DFT-HSE06 run on Si dangling bond (backed by two O and one Si) with added S near the interface of SiO2 on Si(110), depth in a-SiO2 = 1.4 Å, relative to interface 1 (remark: one site in one model; the passivant also bonds to other atoms) finished: net spin moment (charge state +1) = 0.00 μB, length of the S atom's shortest bond, to Si (charge state +1) = 2.179 Å, intrinsic atomic orbital (IAO) charge of the S atom (charge state +1) = -0.24 e